Simulation summary

When Si: the Si(001) surface with 1 N and 3 O added, structure 85190f is calculated with PBEsol, the energy relative to the starting structure is -0.01 eV.

We ran PBEsol on Al2O3: α-Al2O3 with 1 Hf and 1 Mg added, and 3 Al removed, in charge state −1, structure 62f9b3 and found that its energy relative to the starting structure is 1.06 eV.

We ran r²SCAN on SiO2: α-quartz with 1 C, 2 O and 1 H added, and 1 Si removed, in charge state +1, structure 667674 and found that its energy relative to the starting structure is -1.70 eV.

We ran PBEsol on Ru: the Ru(0001) surface with 3 C and 1 O added, structure f691d8 and found that its energy relative to the starting structure is 0.44 eV.

When MgO: MgO with 1 C, 1 O and 3 H added, and 1 Mg removed, in charge state +1, structure f93c24 is calculated with PBEsol, the energy relative to the starting structure is -0.07 eV.

When In2O3: In2O3 with 1 Ga, 1 Sn and 1 H added, and 2 In and 1 O removed, in charge state +2, structure fcc775 is calculated with PBEsol, the energy relative to the starting structure is -0.33 eV.

When ZrO2: monoclinic ZrO2 with 1 Cl, 1 Nb and 1 O added, and 1 Zr removed, structure 04bbca is calculated with PBEsol, the energy relative to the starting structure is 0.67 eV.

We ran PBEsol on HfO2: monoclinic HfO2 with 1 C, 1 F and 3 H added, and 1 O removed, structure 39a19c and found that its energy relative to the starting structure is -3.48 eV.

When InP: InP with 1 P, 1 Si, 1 Zn and 1 H added, and 2 In removed, structure b5159a is calculated with r²SCAN, the energy relative to the starting structure is -3.52 eV.

We ran r²SCAN on TiN: the TiN(001) surface with 1 Cl and 2 O added, and 1 N removed, structure 3726cc and found that its energy relative to the starting structure is -0.16 eV.

When MoS2: monolayer MoS2 with 3 H added and 1 S removed, structure d2e68c is calculated with PBEsol, the energy relative to the starting structure is -0.85 eV.

We ran PBEsol on BN: monolayer hexagonal BN with 2 B and 2 O added, and 1 N removed, structure 97236d and found that its energy relative to the starting structure is 0.97 eV.

We ran PBEsol on SiC: 4H-SiC with 3 O added, structure af42e9 and found that its energy relative to the starting structure is 1.09 eV.

When GaN: GaN with 3 Be and 2 H added, and 3 Ga removed, in charge state −1, structure ccae1a is calculated with PBEsol, the energy relative to the starting structure is -0.33 eV.

When AlN: AlN with 1 C and 2 O added, and 2 N removed, in charge state −2, structure 2ec5ff is calculated with PBEsol, the energy relative to the starting structure is -1.70 eV.